| compound | space group | case | theory | remark | result |
|---|---|---|---|---|---|
| ordered Hf0.5Zr0.5O2 | No. 65 | Co at an interstitial site | r2SCAN with HSE06 band edges | a lower state may be missing | 0–0 transition energy for hole capture starting from charge state +1 2.86 eV; structural relaxation energy after a defect of charge +1 captures a hole 1.01 eV; ⟨ħω⟩ (h⁺ capture, initial q = +1) 60 meV; Huang–Rhys factor S (lower bound, hole capture, q = +1) 16.7; classical NMP hole-capture barrier (initial charge state +1) 0.85 eV; PL FWHM (300 K, hole capture, initial charge +1) 0.64 eV |
| cubic Y2O3 | Ia-3 | interstitial Co | DD-RSH-CAM | a lower state may be missing; this method missed its lab check on levels | 0–0 transition energy for hole capture starting from charge state +1 4.89 eV; structural relaxation energy after a defect of charge +1 captures a hole 1.36 eV; PL peak position for radiative hole capture by the +1 charge state 3.53 eV; PL FWHM (300 K, hole capture, initial charge +1) 0.73 eV |
| ordered Mg0.5Zn0.5O | No. 26 | Ba at the Mg position, ordered phase of the alloy | DD-RSH-CAM | - | ZPL position for electron capture by a center of charge +1 4.01 eV; relaxation energy for electron capture in charge state +1 1.15 eV; average phonon energy for electron capture in charge state +1 49 meV; lower-bound estimate of the Huang–Rhys parameter S for electron trapping in charge state +1 23.2; classical NMP barrier (e⁻ capture, initial charge state +1) 1.79 eV; peak emission energy Eem for electron capture at charge +1 (if radiative) 2.86 eV |
| MgZn7Se8 | F-43m | Ir on Mg's site, an ordered alloy | HSE06 | - | ZPL position for electron capture by a center of charge +1 1.71 eV; relaxation energy for electron capture in charge state +1 0.37 eV; average phonon energy for electron capture in charge state +1 25 meV; lower-bound estimate of the Huang–Rhys parameter S for electron trapping in charge state +1 15.0; classical NMP barrier (e⁻ capture, initial charge state +1) 1.22 eV; peak emission energy Eem for electron capture at charge +1 (if radiative) 1.34 eV |
| rhombohedral BaTiO3 | R3m | interstitial Zn | r2SCAN with HSE06 band edges | a lower state may be missing | 0–0 transition energy for hole capture starting from charge state +1 3.54 eV; structural relaxation energy after a defect of charge +1 captures a hole 0.65 eV; ⟨ħω⟩ (h⁺ capture, initial q = +1) 76 meV; Huang–Rhys factor S (lower bound, hole capture, q = +1) 8.6; classical NMP hole-capture barrier (initial charge state +1) 3.18 eV; PL FWHM (300 K, hole capture, initial charge +1) 0.55 eV |
| Zn2SnO4 | No. 91 | Co at an interstitial site | DD-RSH-CAM | a lower state may be missing; the guest may have taken a host atom's site; this method missed its lab check on levels | ZPL position for electron capture by a center of charge +3 2.61 eV; relaxation energy for electron capture in charge state +3 1.13 eV; average phonon energy for electron capture in charge state +3 70 meV; lower-bound estimate of the Huang–Rhys parameter S for electron trapping in charge state +3 16.2; classical NMP barrier (e⁻ capture, initial charge state +3) 0.49 eV; peak emission energy Eem for electron capture at charge +3 (if radiative) 1.49 eV |
| ordered In0.5Al0.5P | No. 115 | C at the Al position | DD-RSH-CAM | a charge may not be stable; this method missed its lab check on levels | 0–0 transition energy for hole capture starting from charge state 0 1.42 eV; structural relaxation energy after a defect of charge 0 captures a hole 0.81 eV; ⟨ħω⟩ (h⁺ capture, initial q = 0) 15 meV; Huang–Rhys factor S (lower bound, hole capture, q = 0) 53.9; classical NMP hole-capture barrier (initial charge state 0) 0.11 eV; PL peak position for radiative hole capture by the 0 charge state 0.61 eV |
| ordered In0.125Al0.875N | No. 8 | Pd at the Al position, alloy with ordered site occupancy, 2a crystallographic site with 4 adjacent nitrogen atoms, 1.91 Å away on average | r2SCAN with HSE06 band edges | - | 0–0 transition energy for hole capture starting from charge state -1 2.40 eV; structural relaxation energy after a defect of charge -1 captures a hole 0.46 eV; ⟨ħω⟩ (h⁺ capture, initial q = -1) 72 meV; Huang–Rhys factor S (lower bound, hole capture, q = -1) 6.5; classical NMP hole-capture barrier (initial charge state -1) 2.02 eV; PL FWHM (300 K, hole capture, initial charge -1) 0.46 eV |
| ordered Mg0.5Zn0.5Se | No. 115 | Hf at the Zn position, ordered phase of the alloy | r2SCAN+rVV10 with HSE06 band edges | - | 0–0 transition energy for hole capture starting from charge state +1 1.96 eV; structural relaxation energy after a defect of charge +1 captures a hole 0.28 eV; ⟨ħω⟩ (h⁺ capture, initial q = +1) 28 meV; Huang–Rhys factor S (lower bound, hole capture, q = +1) 10.1; classical NMP hole-capture barrier (initial charge state +1) 2.50 eV; PL FWHM (300 K, hole capture, initial charge +1) 0.30 eV |
| ZnTe | - | Gd at the Zn position | HSE06 | this method missed its lab check on levels | 0–0 transition energy for hole capture starting from charge state 0 1.92 eV; structural relaxation energy after a defect of charge 0 captures a hole 0.31 eV; ⟨ħω⟩ (h⁺ capture, initial q = 0) 15 meV; Huang–Rhys factor S (lower bound, hole capture, q = 0) 21.5; classical NMP hole-capture barrier (initial charge state 0) 2.07 eV; PL peak position for radiative hole capture by the 0 charge state 1.61 eV |
| InAl3As4 | P-43m | Ti on Al's site, an ordered alloy | HSE06 | this method missed its lab check on levels | 0–0 transition energy for hole capture starting from charge state -1 1.59 eV; structural relaxation energy after a defect of charge -1 captures a hole 0.13 eV; ⟨ħω⟩ (h⁺ capture, initial q = -1) 31 meV; Huang–Rhys factor S (lower bound, hole capture, q = -1) 4.1; classical NMP hole-capture barrier (initial charge state -1) 4.26 eV; PL peak position for radiative hole capture by the -1 charge state 1.47 eV |
| ceria (CeO2) | No. 225 | P at an interstitial site | HSE06 | a lower state may be missing; an unsure finite-size correction; this method missed its lab check on levels | 0–0 transition energy for hole capture starting from charge state +4 2.61 eV; structural relaxation energy after a defect of charge +4 captures a hole 1.07 eV; ⟨ħω⟩ (h⁺ capture, initial q = +4) 64 meV; Huang–Rhys factor S (lower bound, hole capture, q = +4) 16.7; classical NMP hole-capture barrier (initial charge state +4) 0.55 eV; PL peak position for radiative hole capture by the +4 charge state 1.54 eV |
| ordered Mg0.75Cd0.25Te | No. 215 | W at the Cd position, ordered phase of the alloy | r2SCAN+rVV10 with HSE06 band edges | - | ZPL position for electron capture by a center of charge +2 1.76 eV; relaxation energy for electron capture in charge state +2 0.35 eV; average phonon energy for electron capture in charge state +2 22 meV; lower-bound estimate of the Huang–Rhys parameter S for electron trapping in charge state +2 15.7; classical NMP barrier (e⁻ capture, initial charge state +2) 1.43 eV; photoluminescence linewidth at 300 K for recombination of a conduction-band electron with the defect in charge state +2 0.33 eV |
| 2H-MoSe2 | - | Pt at the Mo position | HSE06 | - | ZPL position for electron capture by a center of charge 0 0.73 eV; relaxation energy for electron capture in charge state 0 0.05 eV; peak emission energy Eem for electron capture at charge 0 (if radiative) 0.68 eV; photoluminescence linewidth at 300 K for recombination of a conduction-band electron with the defect in charge state 0 0.12 eV |
| ordered ZnSe0.25S0.75 | No. 215 | C at the S position, ordered phase of the alloy | r2SCAN with HSE06 band edges | - | 0–0 transition energy for hole capture starting from charge state -2 1.87 eV; structural relaxation energy after a defect of charge -2 captures a hole 0.49 eV; ⟨ħω⟩ (h⁺ capture, initial q = -2) 24 meV; Huang–Rhys factor S (lower bound, hole capture, q = -2) 20.6; classical NMP hole-capture barrier (initial charge state -2) 0.96 eV; PL FWHM (300 K, hole capture, initial charge -2) 0.39 eV |
| sphalerite (ZnS) | - | Ge at the Zn position | r2SCAN with HSE06 band edges | a charge may not be stable | ZPL position for electron capture by a center of charge +1 1.70 eV; relaxation energy for electron capture in charge state +1 0.54 eV; average phonon energy for electron capture in charge state +1 36 meV; lower-bound estimate of the Huang–Rhys parameter S for electron trapping in charge state +1 15.2; classical NMP barrier (e⁻ capture, initial charge state +1) 0.63 eV; photoluminescence linewidth at 300 K for recombination of a conduction-band electron with the defect in charge state +1 0.42 eV |